First-principles data

| Compound | Symmetry | System | experiment | Theory | Remark | Result |
|---|---|---|---|---|---|---|
| CdHgS₄Zn₂ | P4̄2m | - | - | Stillinger-Weber (force field) | - | lowest q = 0 optical phonon frequency ν_opt (minus sign if imaginary) 95.16 cm^-1 |
| VPdSi | P63/mmc | - | - | GGA-PBEsol | - | magnetization M 0.13 μB per atom |
| Mg₃Se₂Te₃Zn₂ | R3m | +2% biaxial strain in the (10-10) plane | - | GGA-PBEsol | - | lowest q = 0 optical phonon frequency ν_opt (minus sign if imaginary) 26.33 cm^-1 |
| CGaMo₂ MAX phase | - | +1% biaxial strain in the (0001) plane | unstrained CGaMo2 (MAX phase, P63/mmc): a = 3.01, c = 13.18 Å; unstrained CGaMo2 (P63/mmc): density 8.79 g/cm³ (theoretical density from lattice parameters) | r²SCAN | - | a 3.085 Å; c-axis lattice parameter 12.95 Å; volumetric mass density 8.513 g/cm³; mean nearest-neighbour (NN) spacing 2.275 Å; minimum first-shell distance around Ga 2.746 Å; distance from gallium to the furthest atom in its first coordination sphere 3.085 Å |
| SrCa3S4 | P4/mmm | - | - | GGA-PBEsol | - | Debye temperature from elastic constants 419.3 K |
| wurtzite-kesterite copper zinc silicon sulfide | - | -0.75% biaxial strain in the (001) plane | unstrained Cu2ZnSiS4 (β): optical gap 3.2 eV (powder, approximate, edge from α/β mixture, diffuse reflectance) | GGA-PBEsol | - | calculated Eg 1.69 eV |
| CGeSi₁₀ | P3m1 | -3% biaxial strain in the (0001) plane | - | r²SCAN | without LO-TO splitting | ω_max(Γ) 735 cm^-1 |
| MoNiSi2 | P4/nmm | on the lattice of TiNiSi2 | - | WC | - | electronic density of states near the Fermi level (within about 0.2 eV) 0.299 states/eV per atom |
| Co₂Cu₂NiPt | P4/mmm | - | - | LDA | - | electronic density of states near the Fermi level (within about 0.2 eV) 1.215 states/eV per atom; spin polarization near the Fermi level -67.17 %; largest single-site spin moment (m_max) 1.664 μ_B |
| Al₃BSb₄ | R3m | at 1.5 GPa | - | GGA-PBEsol | - | mean atomic volume 25.7 Å³/atom |
| CaCo2Ge2 | I4/mmm | - | - | WC | doubtful: it includes the strain energy of another functional's geometry | formation energy per atom -0.52 eV/atom |
| BrK₂NaO | P4/mmm | - | - | GAM | - | compression modulus 22 GPa |